{"formula": "MgZnO2", "case": "(110)-oriented film, t_film ≈ 8 Å, surface ∥ parent {100}_cubic, outermost Zn → Hg", "xc": "DFT (PBE)", "vacuum work function [eV]": 3.38}
{"formula": "W3MoSe5Te3", "sg": "#156", "case": "neutral Te on the W site (site 2 of 3), periodic cell with 36 atoms", "xc": "rev-vdW-DF2", "average nearest-neighbor outward relaxation at the defect site [Å]": 0.303, "maximum host-atom displacement Δr_max [Å]": 0.615}